First-principles data

- ordered Mg0.5Zn0.5Se (R-3m): DFT (PBE) electron band mass 0.21 m_0
- ordered In0.25Al0.75Sb0.25As0.75 (Cm): DFT (PBEsol) calculated min. direct gap 0.847 eV
- Sc2RuFeO6 (C2/m): SevenNet-l3i5 (machine-learned potential) atomic volume 12.2 Å^3/atom
- Al4P3As (Amm2): PET-OMAD-S (machine-learned potential) lowest optical-branch frequency at the BZ center (negative for an imaginary mode) 76.38 cm-1
- CuAlCr4S8 (F-43m), -0.75% biaxial strain in the (001) plane: CHGNet 0.3.0 (machine-learned potential) (remark: without LO-TO splitting) highest phonon wavenumber at q = 0 (without LO–TO splitting) 325 cm-1
- Hf2FeRh5B2 (P4/mbm): DFT (PBE) net magnetic moment μ 0.38 μB per atom
- Ce3In (Pm-3m): DFT-LDA E_f -0.13 eV atom⁻¹
- B2 SrCd: r2SCAN meta-GGA DOS within ~0.2 eV of EF 0.686 states/eV per atom, average electron speed at the Fermi level 6.313 10⁵ m/s